Simulation summary

Pd$_2$InAu in #25 / hybrid DFT (HSE06) (remark: without LO-TO splitting) / maximum zone-center phonon frequency (no LO-TO splitting): 175 cm^-1
BiKO$_2$ in #15 / DFT (PBEsol) (remark: without LO-TO splitting) / maximum zone-center phonon frequency (no LO-TO splitting): 512 cm^-1
Sn$_2$GaIn in #123 / DFT (PBEsol) (remark: without LO-TO splitting) / maximum zone-center phonon frequency (no LO-TO splitting): 127 cm^-1
YCsS$_2$O$_8$ in #164 / DFT (r2SCAN) (remark: without LO-TO splitting) / maximum zone-center phonon frequency (no LO-TO splitting): 1287 cm^-1
PtAg5 in P-6m2 / PET-OMat-S (machine-learned potential) (remark: without LO-TO splitting) / maximum zone-center phonon frequency (no LO-TO splitting): 166 cm^-1
cubic MoMgSrCaO6 in #216 / DFT (r2SCAN) (remark: without LO-TO splitting) / maximum zone-center phonon frequency (no LO-TO splitting): 866 cm^-1
HfSnS2Te2 in P3m1 / rVV10 (remark: without LO-TO splitting) / maximum zone-center phonon frequency (no LO-TO splitting): 292 cm^-1
ZnCd$_5$ in #187 / hybrid DFT (HSE06) (remark: without LO-TO splitting) / maximum zone-center phonon frequency (no LO-TO splitting): 140 cm^-1